V15OsB16 (space group Pm) by DFT-r2SCAN → net magnetic moment 0.00 μB/atom